Computed values

When LaPdSc2 (P4/mmm, #123) is calculated with r2SCAN meta-GGA, the ε′(633 nm) is -5.9 and the imaginary part of the dielectric function at 633 nm is 20.
We ran r2SCAN meta-GGA on Ca2CuPd3Sb4 (P-4m2, #115) and found that its mean atoms-in-molecules (AIM) basin volume for Ca is 15.2 Å3, its mean atoms-in-molecules (AIM) basin volume for Pd is 23.1 Å3, its mean atoms-in-molecules (AIM) basin volume for Cu is 16.4 Å3 and its mean atoms-in-molecules (AIM) basin volume for Sb is 26.9 Å3.
When CeEuAgSi3 (Fmmm) is calculated with r2SCAN meta-GGA, the per-atom electron population of the occupied Ce(5d) states is 2.3, the barycentre of the filled part of the Ce 5d band referenced to the Fermi energy is -2.49 eV, the per-atom electron population of the occupied Ce(4f) states is 1.1, the barycentre of the filled part of the Ce 4f band referenced to the Fermi energy is -0.41 eV, the per-atom electron population of the occupied Eu(5d) states is 1.8 and the barycentre of the filled part of the Eu 5d band referenced to the Fermi energy is -2.88 eV.
When Tl2Sc2HfTe6 (C2/m) is calculated with r²SCAN+rVV10, the per-atom electron population of the occupied Tl(6s) states is 1.9, the occupied Tl 6s band centre relative to the VBM is -5.30 eV, the per-atom electron population of the occupied Tl(6p) states is 1.1, the per-atom electron population of the occupied Sc(3d) states is 1.7, the occupied Sc 3d band centre relative to the VBM is -2.46 eV and the per-atom electron population of the occupied Hf(5d) states is 2.7.
We ran r2SCAN meta-GGA on Ca5Cu2Ga (I4/mcm, #140) and found that its ε′(633 nm) is -9.0 and its imaginary part of the dielectric function at 633 nm is 11.
When PdPt4Y (F-43m, #216) is calculated with r2SCAN meta-GGA, the wavelength of the reflectance dip is 670 nm and the reflectivity at the dip is 57 %.
When CuIrTi (Cmcm, #63) is calculated with r2SCAN meta-GGA, the bare Drude plasma energy is 3.75 eV, the lowest unscreened intraband plasma energy over electric-field directions is 3.13 eV, the lowest bulk plasmon energy is 13.15 eV, the solar-weighted absorptance of an optically thick sample is 41 %, the luminous transmittance of a 10 nm thick film is 21 % and the width of the photon-energy range with hyperbolic dispersion is 0.00 eV.
When Cl5CuK2Na (Cmc21, #36) is calculated with r²SCAN+U+rVV10, the energy above the hull (EAH) is 34 meV per atom and the volumetric mass density is 2.57 g/cm³.
We ran r2SCAN meta-GGA on AgBiO6Te (P-31c, #163) and found that its imaginary part of the dielectric constant due to interband transitions at 3 eV is 1.3 and its imaginary part of the dielectric constant due to interband transitions at 5 eV is 0.57.
When Al15Fe9O32 (C2, #5) is calculated with r²SCAN+U, the shear modulus G is 84.2 GPa, the Young's modulus E is 222 GPa, the Poisson's ratio ν is 0.32, the volumetric mass density is 4.31 g/cm³, the K is 204 GPa and the universal elastic anisotropy index is 1.1.
When Rh4SiZn3 (R-3m, #166) is calculated with r2SCAN meta-GGA, the per-atom electron population of the occupied Rh(4d) states is 8.6, the barycentre of the filled part of the Rh 4d band referenced to the Fermi energy is -2.53 eV, the per-atom electron population of the occupied Zn(3d) states is 10, the barycentre of the filled part of the Zn 3d band referenced to the Fermi energy is -7.10 eV, the per-atom electron population of the occupied Si(3p) states is 2.8 and the barycentre of the filled part of the Si 3p band referenced to the Fermi energy is -4.60 eV.
When Ca(BF4)2 (C2/c) is calculated with r2SCAN meta-GGA, the volumetric mass density is 2.10 g/cm³.
When F3In (R-3c, #167) is calculated with r2SCAN meta-GGA, the me* in the ab plane is 0.53 m₀ and the c-axis electron effective mass is 0.47 m₀.
We ran r²SCAN+rVV10 on BrGdSe (Pmmn, #59) and found that its energy above the hull (EAH) is 19 meV per atom, its cohesive energy Ec is 4.95 eV/atom and its volumetric mass density is 5.58 g/cm³.
When Al2Hf3Zn4 (C2/m, #12) is calculated with r2SCAN meta-GGA, the absorption cross section per unit volume of a small sphere in water from 400 to 700 nm is 14 μm²/μm³ and the absorption cross section per unit volume of a small sphere in water from 700 to 1350 nm is 5.6 μm²/μm³.
We ran r2SCAN meta-GGA on Ni2AlP (P21/c) and found that its Ni 3d projected DOS at the Fermi level (states/eV per Ni atom) is 0.31, its Al 3p projected DOS at the Fermi level (states/eV per Al atom) is 0.13 and its P 3p projected DOS at the Fermi level (states/eV per P atom) is 0.23.